Relaxed structures from a DFT study of these cases:
- an As vacancy with added H near the interface of Al2O3 on cation-terminated In0.5Ga0.5As(001)
- an As vacancy near the interface of Al2O3 on cation-terminated In0.5Ga0.5As(001)

They can include metastable forms and reference structures, such as a clean host or a free molecule. Learned potentials proposed many of the starting structures, and made any amorphous part.

A periodic cell (Al58As47Ga28H3In28O98, charge +4), relaxed in HSE06:
262
Lattice="11.849 0 0 0 11.7451 0 0.4268 0.5867 31.418" pbc="T T T"
In 6.517 5.642 0.013
In 0.503 0.095 0.064
Ga 9.089 3.138 0.086
O 7.9 10.597 0.141
Ga 2.671 3.31 0.228
In 11.426 6.609 0.276
In 6.154 0.042 0.471
Ga 2.93 9.143 0.828
Ga 8.987 9.272 0.853
As 4.409 4.727 1.51
As 7.662 1.802 1.655
As 10.273 4.702 1.653
As 7.546 7.455 1.745
As 1.705 1.66 1.821
As 1.558 7.456 1.819
As 10.581 10.771 1.88
As 4.442 10.6 1.997
In 0.064 3.207 3.087
In 5.946 3.255 3.053
Ga 9.046 0.362 3.197
Ga 3.125 6.072 3.158
Ga 8.905 6.059 3.224
In 6.017 8.944 3.264
In 0.11 9.104 3.295
Ga 3.034 0.331 3.371
As 1.707 4.621 4.606
As 7.661 10.523 4.598
As 4.494 1.784 4.699
As 10.339 1.829 4.698
As 7.54 4.611 4.678
As 4.359 7.574 4.72
As 10.325 7.561 4.657
As 1.708 10.533 4.779
In 6.071 0.228 6.081
In 11.91 0.294 6.114
Ga 3.059 3.204 6.103
Ga 8.943 3.212 6.146
In 0.124 6.112 6.065
In 6.003 6.122 6.126
Ga 8.984 9.062 6.086
Ga 3.056 9.067 6.191
As 1.69 1.742 7.591
As 7.618 1.699 7.624
As 4.413 4.653 7.606
As 10.353 4.676 7.584
As 1.674 7.578 7.618
As 7.607 7.613 7.588
As 4.46 10.546 7.608
As 10.332 10.534 7.587
Ga 3.071 0.277 9.004
In 6.002 3.173 9.03
In 11.917 3.181 9.029
Ga 3.061 6.119 9.027
Ga 8.991 6.146 9.005
In 11.91 9.058 9.023
Ga 8.985 0.232 9.057
In 6.023 9.064 9.058
As 4.421 1.719 10.546
As 1.667 4.672 10.509
As 7.622 4.665 10.487
As 4.438 7.549 10.534
As 10.345 7.577 10.542
As 1.677 10.553 10.467
As 10.361 1.702 10.558
As 7.612 10.519 10.56
Ga 3.036 9.067 11.846
Ga 3.028 3.216 11.904
Ga 8.961 3.197 11.926
In 11.986 0.241 11.99
In 6.056 0.291 11.988
In 6.075 6.112 11.984
In 11.959 6.124 11.976
Ga 8.966 9.021 11.965
As 4.41 10.465 13.329
As 10.342 10.485 13.424
As 1.761 1.765 13.503
As 7.605 1.824 13.484
As 4.432 4.597 13.469
As 10.356 4.652 13.477
As 7.666 7.535 13.545
As 1.633 7.698 13.461
Ga 3.362 6.44 14.557
In 11.646 2.846 14.772
In 5.98 9.062 14.82
Ga 3.099 11.885 14.792
Ga 8.996 12.012 14.78
In 5.979 3.197 15.048
Ga 8.957 5.975 15.005
In 11.823 9.055 15.007
As 7.566 10.627 16.163
As 4.637 1.318 16.334
As 1.551 10.697 16.288
As 4.492 7.526 16.429
As 10.293 1.53 16.534
As 7.635 4.55 16.56
As 10.335 7.454 16.591
Ga 2.838 9.004 17.406
Ga 8.775 9.121 17.563
In 6.494 6.472 17.847
Ga 8.875 2.879 18.037
In 0.35 0.533 18.073
In 6.422 11.994 18.093
Ga 3.404 2.024 18.202
O 1.612 7.808 18.308
O 7.337 8.25 18.429
O 1.587 2.196 18.548
In 11.779 6.494 18.561
O 7.885 1.533 18.941
H 2.856 6.36 18.876
O 4.38 3.363 19.009
H 9.703 3.77 19.004
O 2.844 10.003 19.066
O 8.739 10.252 19.112
O 4.004 0.874 19.613
O 3.45 6.12 19.6
Al 1.382 9.021 19.613
O 5.755 10.488 19.623
O 0.72 4.796 19.67
O 6.075 5.88 19.812
O 11.516 9.347 19.798
Al 7.21 9.406 19.805
Al 4.664 4.821 19.864
Al 1.15 3.09 20.03
O 11.673 11.802 19.991
Al 3.997 10.906 20.122
Al 10.197 10.721 20.163
O 11.686 6.998 20.577
Al 4.406 2.327 20.745
Al 8.013 1.514 20.785
O 11.488 2.61 20.791
O 6.288 2.284 20.919
O 2.252 8.35 20.973
O 9.588 0.552 21.118
O 2.578 3.038 21.084
Al 3.106 6.896 21.184
O 7.179 8.296 21.201
Al 0.434 5.535 21.294
Al 6.249 6.761 21.411
Al 10.995 8.434 21.413
O 9.583 9.583 21.381
O 8.589 3.138 21.512
O 4.72 4.082 21.455
Al 11.45 0.945 21.693
O 3.2 10.657 21.76
O 7.359 11.96 21.923
Al 10.312 3.336 21.973
Al 6.821 3.707 21.993
O 2.1 5.682 21.968
O 4.606 6.95 21.99
O 4.35 1.177 22.194
O 10.936 4.962 22.266
O 1.292 0.979 22.396
O 6.956 5.468 22.382
Al 3.045 4.139 22.501
O 9.907 7.471 22.51
Al 8.498 8.611 22.52
O 0.364 9.134 22.523
Al 2.172 9.31 22.486
Al 6.02 1.075 22.7
Al 9.009 11.546 22.838
Al 2.882 12.106 22.861
O 10.887 11.467 23.006
O 11.048 2.308 23.207
O 6.547 2.692 23.399
O 1.604 3.799 23.634
Al 10.255 6.117 23.564
O 2.893 8.109 23.607
O 8.579 10.01 23.668
Al 1.094 2.091 23.825
O 4.149 4.796 23.761
O 7.624 7.732 23.823
Al 11.836 10.289 23.843
O 8.868 1.22 23.952
Al 3.819 6.59 23.987
O 1.855 10.385 24.039
Al 7.225 6.054 24.108
O 8.931 5.224 24.259
O 6.223 0.457 24.414
O 2.831 1.32 24.371
O 11.776 6.405 24.439
Al 7.367 1.784 24.663
O 5.362 6.887 24.735
Al 1.177 5.154 24.784
Al 10.332 1.712 24.938
Al 2.436 9.015 25.089
Al 8.208 8.974 25.109
O 12.112 1.467 25.233
O 6.803 4.775 25.246
O 11.054 9.595 25.237
Al 5.071 4.545 25.267
O 2.62 6.007 25.288
O 6.405 9.569 25.406
O 9.515 7.578 25.527
Al 8.562 4.172 25.724
Al 11.435 7.815 25.723
O 10.28 3.4 25.764
Al 3.712 1.439 25.927
Al 5.447 8.203 25.948
Al 6.117 11.228 25.909
O 4.671 2.969 25.988
O 7.881 2.551 26.091
O 1.278 8.355 26.194
O 3.762 8.78 26.18
O 9.765 0.527 26.278
O 1.063 4.323 26.335
O 4.597 11.79 26.558
O 8.636 9.717 26.694
Al 10.312 10.539 26.723
Al 0.752 1.075 26.858
O 4.554 5.332 26.872
O 11.174 6.596 27.049
O 2.41 1.493 27.142
Al 11.433 3.695 27.114
Al 2.646 5.117 27.064
Al 9.408 6.676 27.053
O 6.642 7.462 27.068
O 12.112 11.2 27.06
O 6.973 12.09 27.225
O 8.754 5.068 27.259
Al 8.492 1.305 27.407
Al 2.63 8.114 27.582
Al 4.88 3.66 27.766
O 11.558 2.092 27.87
O 1.944 6.481 27.989
Al 7.675 8.846 28.04
Al 5.646 6.328 28.102
O 3.133 3.818 28.222
O 10.854 9.469 28.21
O 4.219 7.565 28.329
O 6.085 9.695 28.398
Al 5.442 12.124 28.39
O 4.932 2.098 28.498
O 8.814 2.693 28.549
O 6.291 4.62 28.458
Al 12.133 6.229 28.458
O 8.903 7.486 28.464
Al 0.397 10.428 28.613
Al 8.033 4.24 28.73
O 11.772 4.518 28.698
O 1.995 9.541 28.657
Al 3.1 1.957 28.785
O 9.268 12.073 28.833
Al 10.606 1.411 29.249
O 3.738 11.91 29.155
Al 5.219 8.558 29.396
Al 10.024 8.491 29.465
O 8.467 9.52 29.515
O 6.193 7.105 29.73
O 11.467 7.21 29.684
Al 3.052 10.473 29.748
O 11.79 11.78 29.717
Al 8.11 11.173 29.801
O 6.543 12.015 29.848
O 1.727 2.14 29.923
Al 0.646 3.546 30.037
O 8.319 4.763 30.446
O 4.194 9.359 30.55
O 10.899 2.691 30.569
H 4.144 3.247 30.679
O 1.501 4.652 31.081
O 10.462 8.801 31.191
O 2.16 10.761 31.231

A periodic cell (Al58As47Ga28H3In28O98, charge +2), relaxed in HSE06:
262
Lattice="11.849 0 0 0 11.7451 0 0.4268 0.5867 31.418" pbc="T T T"
In 6.5 5.65 0.017
In 0.495 0.113 0.065
Ga 9.078 3.149 0.085
O 7.871 10.595 0.143
Ga 2.661 3.323 0.24
In 11.423 6.607 0.275
In 6.14 0.054 0.481
Ga 2.912 9.159 0.825
Ga 8.969 9.274 0.848
As 4.397 4.736 1.523
As 7.651 1.814 1.661
As 10.259 4.71 1.658
As 1.69 1.672 1.829
As 1.547 7.47 1.822
As 7.529 7.462 1.75
As 10.562 10.777 1.876
As 4.425 10.61 2.004
In 0.048 3.215 3.107
In 5.934 3.264 3.073
Ga 9.034 0.367 3.21
Ga 3.11 6.084 3.175
Ga 8.891 6.07 3.236
In 6.001 8.954 3.279
In 0.09 9.114 3.304
Ga 3.017 0.339 3.386
As 1.692 4.631 4.619
As 7.645 10.532 4.611
As 4.478 1.79 4.712
As 10.324 1.833 4.712
As 7.528 4.623 4.691
As 4.346 7.581 4.734
As 10.31 7.57 4.668
As 1.69 10.54 4.789
In 6.055 0.234 6.108
In 11.895 0.299 6.145
Ga 3.043 3.211 6.129
In 0.105 6.119 6.092
Ga 8.967 9.07 6.113
Ga 8.929 3.22 6.17
In 5.989 6.128 6.155
Ga 3.037 9.072 6.214
As 1.675 1.749 7.611
As 7.602 1.71 7.638
As 4.398 4.657 7.625
As 10.338 4.681 7.604
As 1.653 7.586 7.636
As 7.591 7.62 7.61
As 4.442 10.547 7.623
As 10.315 10.54 7.609
Ga 3.054 0.276 9.039
Ga 8.979 6.154 9.044
Ga 8.969 0.246 9.09
In 5.987 3.178 9.068
In 11.902 3.187 9.068
Ga 3.04 6.121 9.058
In 6.002 9.068 9.094
In 11.888 9.059 9.066
As 1.655 4.671 10.536
As 7.607 4.669 10.509
As 1.659 10.557 10.493
As 4.407 1.714 10.567
As 10.346 1.711 10.585
As 4.411 7.551 10.551
As 10.332 7.576 10.574
As 7.593 10.533 10.571
Ga 3.012 3.204 11.949
Ga 3.001 9.055 11.895
In 11.966 0.242 12.034
In 6.04 0.29 12.034
Ga 8.954 3.216 11.979
In 6.049 6.113 12.014
In 11.954 6.119 12.031
Ga 8.941 9.037 12.001
As 4.375 10.474 13.348
As 10.342 10.48 13.443
As 1.732 1.765 13.543
As 7.597 1.823 13.511
As 4.423 4.579 13.486
As 10.319 4.687 13.517
As 7.624 7.553 13.531
As 1.597 7.715 13.504
Ga 3.34 6.428 14.571
In 11.618 2.878 14.817
In 5.959 9.078 14.843
Ga 8.997 12.003 14.813
Ga 3.05 11.857 14.852
In 5.984 3.205 15.102
Ga 9.032 6.159 15.08
In 11.674 8.962 15.109
As 7.595 10.585 16.181
As 4.665 1.268 16.332
As 1.536 10.584 16.297
As 4.481 7.514 16.415
As 7.689 4.56 16.537
As 10.327 1.493 16.572
H 1.902 4.834 16.664
As 10.437 7.33 16.744
Ga 2.871 8.983 17.533
Ga 8.839 9.011 17.523
In 6.488 6.449 17.815
Ga 8.897 2.872 18.044
In 0.412 0.401 18.09
In 6.478 11.939 18.11
Ga 3.46 1.916 18.228
In 1.812 5.652 18.165
O 1.547 7.72 18.187
O 7.349 8.212 18.418
O 1.645 2.06 18.625
O 3.302 9.948 18.95
O 7.905 1.519 18.951
O 4.388 3.301 19.026
H 9.706 3.742 19.035
O 8.767 10.201 19.08
O 3.417 5.961 19.515
O 4.092 0.835 19.655
O 0.858 4.632 19.725
Al 0.872 8.274 19.691
O 5.933 10.54 19.71
Al 4.678 4.78 19.849
O 6.088 5.848 19.795
O 11.307 9.253 19.812
Al 7.281 9.364 19.79
O 11.669 11.713 20.003
Al 1.219 2.932 20.116
Al 4.134 10.851 20.126
Al 10.162 10.674 20.151
O 11.835 7.049 20.647
Al 8.031 1.484 20.79
Al 4.443 2.273 20.766
O 11.51 2.528 20.806
O 2.257 8.307 20.823
O 6.31 2.214 20.948
Al 3.143 6.84 21.026
O 9.601 0.534 21.118
O 2.651 2.949 21.152
Al 0.48 5.512 21.221
O 7.182 8.26 21.206
Al 6.247 6.729 21.372
O 8.597 3.117 21.513
O 4.801 4.039 21.452
Al 10.897 8.415 21.455
O 9.507 9.632 21.465
Al 11.452 0.866 21.663
O 3.245 10.615 21.744
Al 10.327 3.294 21.943
O 2.152 5.663 21.944
O 4.597 6.937 21.949
Al 6.795 3.688 21.975
O 7.394 11.94 21.966
O 4.373 1.13 22.235
O 10.961 4.939 22.184
Al 2.166 9.27 22.345
O 1.291 0.939 22.388
O 6.971 5.458 22.371
Al 3.072 4.12 22.492
O 9.832 7.431 22.496
O 0.344 9.118 22.491
Al 8.432 8.611 22.555
Al 6.045 1.06 22.703
Al 9.017 11.501 22.835
Al 2.887 12.046 22.861
O 10.891 11.459 23.025
O 11.056 2.326 23.23
O 6.569 2.69 23.405
Al 10.282 6.053 23.48
O 2.873 8.107 23.535
O 1.613 3.786 23.62
O 4.167 4.79 23.729
O 8.556 9.997 23.722
Al 1.095 2.075 23.8
Al 11.861 10.276 23.819
Al 3.808 6.589 23.865
O 7.586 7.725 23.866
O 8.891 1.193 23.962
O 1.863 10.384 23.983
Al 7.279 6.024 24.072
O 8.963 5.208 24.243
O 6.241 0.461 24.435
O 2.826 1.305 24.366
O 11.757 6.387 24.413
Al 7.395 1.779 24.651
Al 1.183 5.147 24.747
O 5.302 6.853 24.735
Al 10.347 1.714 24.924
Al 2.432 8.998 25.013
Al 8.188 8.967 25.143
O 12.122 1.477 25.233
O 2.626 6.001 25.241
O 11.059 9.597 25.221
Al 5.069 4.641 25.257
O 6.82 4.803 25.253
O 6.385 9.573 25.434
O 9.495 7.602 25.556
Al 8.57 4.174 25.725
Al 11.42 7.81 25.692
O 10.28 3.401 25.775
Al 3.715 1.478 25.906
Al 5.424 8.188 25.916
Al 6.117 11.242 25.921
O 4.65 3.035 25.977
O 7.881 2.555 26.089
O 1.275 8.354 26.143
O 3.745 8.796 26.138
O 9.775 0.537 26.295
O 1.059 4.345 26.319
O 4.607 11.838 26.57
O 8.629 9.737 26.713
Al 10.317 10.543 26.704
Al 0.759 1.086 26.851
O 4.545 5.377 26.886
Al 2.64 5.142 27.03
O 11.171 6.61 27.042
O 2.414 1.517 27.136
Al 11.442 3.705 27.105
Al 9.405 6.689 27.062
O 6.625 7.484 27.07
O 12.116 11.211 27.054
O 6.977 12.099 27.248
O 8.754 5.079 27.259
Al 8.495 1.318 27.407
Al 2.623 8.146 27.537
Al 4.868 3.694 27.745
O 11.569 2.106 27.873
O 1.944 6.51 27.96
Al 7.67 8.864 28.049
Al 5.631 6.355 28.103
O 3.12 3.848 28.211
O 10.856 9.482 28.209
O 4.209 7.612 28.314
Al 12.139 6.249 28.442
O 6.1 9.719 28.439
Al 5.437 12.166 28.388
O 4.925 2.137 28.496
O 8.807 2.712 28.547
O 6.283 4.644 28.453
O 8.895 7.494 28.477
O 1.994 9.566 28.639
Al 0.395 10.445 28.606
Al 8.023 4.256 28.724
O 11.779 4.537 28.69
Al 3.095 1.99 28.774
O 9.259 12.099 28.856
Al 10.607 1.426 29.245
O 3.735 11.939 29.159
Al 5.206 8.58 29.399
Al 10.025 8.505 29.464
O 8.477 9.538 29.52
O 6.162 7.115 29.74
O 11.475 7.223 29.679
Al 3.047 10.496 29.738
O 11.79 11.796 29.714
Al 8.088 11.187 29.798
O 1.727 2.163 29.923
O 6.53 12.051 29.857
Al 0.644 3.566 30.031
O 8.306 4.774 30.446
O 10.895 2.709 30.565
O 4.18 9.379 30.551
H 4.132 3.268 30.685
O 1.493 4.67 31.084
O 10.454 8.801 31.195
O 2.148 10.778 31.221

A periodic cell (Al58As47Ga28H3In28O98, charge +2), relaxed in HSE06:
262
Lattice="11.849 0 0 0 11.7451 0 0.4268 0.5867 31.418" pbc="T T T"
In 6.491 5.636 0.018
In 0.483 0.105 0.057
Ga 9.075 3.14 0.088
O 7.866 10.584 0.135
Ga 2.657 3.31 0.241
In 11.415 6.595 0.272
In 6.134 0.039 0.477
Ga 2.9 9.148 0.818
Ga 8.96 9.261 0.846
As 4.388 4.718 1.53
As 7.644 1.798 1.662
As 10.252 4.698 1.662
As 1.678 1.657 1.827
As 7.52 7.449 1.752
As 1.536 7.457 1.822
As 10.552 10.762 1.877
As 4.417 10.593 2.001
In 5.923 3.241 3.083
In 11.884 3.196 3.116
Ga 9.02 0.346 3.217
Ga 3.092 6.064 3.183
Ga 8.876 6.053 3.242
In 5.986 8.934 3.286
In 0.072 9.095 3.311
Ga 3.002 0.316 3.387
As 1.673 4.608 4.635
As 7.628 10.511 4.623
As 4.46 1.764 4.72
As 10.31 1.812 4.72
As 7.514 4.603 4.699
As 4.33 7.56 4.739
As 10.293 7.55 4.679
As 1.675 10.518 4.795
In 6.029 0.205 6.126
Ga 3.025 3.179 6.147
In 11.928 6.095 6.112
Ga 8.943 9.043 6.13
In 11.879 0.275 6.156
Ga 8.913 3.197 6.182
In 5.965 6.1 6.166
Ga 3.014 9.043 6.225
As 1.658 1.711 7.636
As 7.578 1.688 7.647
As 4.375 4.63 7.641
As 10.307 4.659 7.628
As 7.56 7.592 7.628
As 4.417 10.512 7.643
As 10.3 10.513 7.618
As 1.636 7.554 7.652
Ga 3.028 0.226 9.077
Ga 8.945 0.218 9.092
In 5.967 3.154 9.087
In 11.894 3.175 9.081
Ga 3.012 6.082 9.088
Ga 8.931 6.12 9.075
In 5.958 9.019 9.123
In 11.871 9.032 9.08
As 1.651 10.48 10.546
As 4.382 1.69 10.582
As 10.323 1.696 10.574
As 1.639 4.639 10.578
As 7.538 4.661 10.564
As 4.376 7.501 10.6
As 10.309 7.544 10.579
As 7.562 10.501 10.568
In 6.014 0.258 12.034
Ga 3.019 3.18 12.002
Ga 8.923 3.19 11.971
Ga 2.958 8.946 11.997
Ga 8.908 9.002 11.989
In 11.946 11.968 12.01
In 5.946 6.057 12.128
In 11.933 6.112 12.059
As 4.355 10.437 13.355
As 10.285 10.501 13.402
As 1.705 1.727 13.541
As 7.588 1.789 13.502
As 10.299 4.649 13.514
As 7.618 7.513 13.541
As 4.324 4.54 13.619
As 1.562 7.593 13.629
In 11.607 2.854 14.816
In 5.965 9.057 14.826
Ga 3.036 11.837 14.841
Ga 8.991 12.007 14.821
In 11.62 8.959 14.982
In 5.98 3.16 15.071
Ga 9.023 6.108 15.08
In 2.883 5.984 15.333
As 7.595 10.579 16.166
As 4.677 1.22 16.321
As 1.489 10.563 16.259
As 7.659 4.55 16.542
As 4.579 7.614 16.513
As 10.327 1.482 16.579
As 10.422 7.384 16.701
Ga 8.86 9.059 17.529
Ga 3.029 9.169 17.471
H 0.709 7.609 17.553
In 6.532 6.482 17.841
Ga 8.899 2.885 18.027
In 0.428 0.39 18.084
Ga 2.042 5.495 18.146
In 6.501 11.932 18.095
Ga 3.486 1.914 18.199
O 1.477 7.648 18.171
O 7.441 8.209 18.466
O 1.669 2.049 18.584
O 7.906 1.528 18.942
O 4.397 3.309 19.002
H 9.712 3.742 19.029
O 3.134 10.028 19.003
O 8.766 10.26 19.087
O 3.414 5.966 19.455
O 4.111 0.847 19.645
O 0.972 4.679 19.582
Al 0.895 8.311 19.727
O 5.895 10.505 19.678
Al 4.694 4.788 19.821
O 6.098 5.858 19.803
O 11.316 9.27 19.784
Al 7.296 9.383 19.801
Al 1.253 2.961 20.046
O 11.686 11.73 20.007
Al 10.174 10.706 20.149
Al 4.121 10.872 20.129
O 11.845 7.071 20.631
Al 4.45 2.285 20.749
Al 8.042 1.497 20.773
O 11.55 2.572 20.762
O 2.294 8.299 20.802
O 6.319 2.228 20.939
Al 3.157 6.817 20.996
O 9.618 0.563 21.113
O 2.657 2.955 21.122
Al 0.503 5.508 21.113
O 7.18 8.28 21.218
O 4.8 4.053 21.428
Al 6.254 6.74 21.373
Al 10.894 8.423 21.438
O 8.61 3.132 21.492
O 9.516 9.643 21.451
Al 11.473 0.897 21.657
O 3.262 10.616 21.752
Al 10.346 3.307 21.899
O 2.152 5.646 21.886
O 4.597 6.937 21.931
O 7.404 11.942 21.939
Al 6.812 3.698 21.961
O 10.99 4.952 22.112
O 4.382 1.14 22.22
Al 2.184 9.269 22.34
O 1.31 0.945 22.38
O 6.985 5.465 22.36
Al 3.078 4.123 22.468
O 9.838 7.437 22.478
O 0.36 9.129 22.452
Al 8.439 8.62 22.551
Al 6.058 1.07 22.683
Al 9.029 11.511 22.823
Al 2.903 12.054 22.855
O 10.902 11.466 23.011
O 11.07 2.326 23.184
O 6.582 2.698 23.39
Al 10.314 6.043 23.432
O 2.873 8.101 23.526
O 1.627 3.79 23.607
O 4.171 4.797 23.711
O 8.563 10.005 23.713
Al 1.116 2.081 23.788
Al 11.87 10.276 23.799
O 8.898 1.204 23.943
Al 3.812 6.591 23.863
O 7.595 7.727 23.859
O 1.867 10.378 23.974
Al 7.324 6.021 24.053
O 8.996 5.203 24.21
O 6.254 0.464 24.414
O 2.84 1.311 24.357
O 11.765 6.383 24.393
Al 7.402 1.786 24.639
Al 1.191 5.146 24.736
O 5.299 6.855 24.736
Al 10.357 1.714 24.902
Al 2.432 8.995 25.007
Al 8.193 8.97 25.138
O 12.13 1.481 25.211
Al 5.086 4.662 25.241
O 6.843 4.813 25.233
O 2.632 6.002 25.233
O 11.066 9.593 25.199
O 6.388 9.574 25.424
O 9.497 7.605 25.554
Al 8.592 4.174 25.707
Al 11.421 7.806 25.68
O 10.296 3.4 25.751
Al 3.727 1.488 25.898
Al 5.426 8.189 25.917
Al 6.123 11.246 25.903
O 4.666 3.046 25.958
O 7.894 2.559 26.075
O 1.276 8.35 26.133
O 3.746 8.801 26.13
O 9.783 0.536 26.273
O 1.068 4.343 26.307
O 4.613 11.842 26.552
O 8.635 9.742 26.704
Al 10.325 10.541 26.69
Al 0.765 1.088 26.834
O 4.556 5.381 26.877
Al 2.649 5.143 27.022
O 11.179 6.605 27.03
O 12.121 11.211 27.037
O 2.42 1.522 27.121
Al 11.449 3.706 27.093
Al 9.413 6.688 27.057
O 6.633 7.486 27.064
O 8.771 5.074 27.245
O 6.982 12.101 27.23
Al 8.504 1.313 27.389
Al 2.628 8.148 27.531
Al 4.879 3.694 27.729
O 11.572 2.105 27.855
O 1.951 6.51 27.951
Al 7.677 8.864 28.041
Al 5.641 6.354 28.097
O 3.131 3.849 28.198
O 10.863 9.48 28.196
O 4.217 7.615 28.299
O 6.298 4.641 28.435
Al 12.146 6.247 28.435
O 6.106 9.717 28.435
Al 5.443 12.165 28.376
O 4.929 2.136 28.476
O 8.832 2.708 28.531
O 8.901 7.492 28.47
O 1.998 9.569 28.626
Al 0.399 10.449 28.594
Al 8.037 4.25 28.714
O 11.786 4.535 28.679
Al 3.099 1.992 28.763
O 9.26 12.094 28.838
O 3.74 11.938 29.146
Al 10.599 1.436 29.228
Al 5.21 8.577 29.394
Al 10.031 8.505 29.456
O 8.486 9.539 29.508
O 6.16 7.107 29.737
O 11.481 7.221 29.671
Al 3.05 10.497 29.73
O 11.787 11.799 29.699
Al 8.092 11.187 29.79
O 6.535 12.053 29.845
O 1.727 2.16 29.908
Al 0.644 3.562 30.025
O 8.306 4.762 30.438
O 4.178 9.375 30.543
O 10.895 2.708 30.557
H 4.124 3.249 30.682
O 1.493 4.662 31.08
O 10.447 8.789 31.191
O 2.145 10.774 31.209
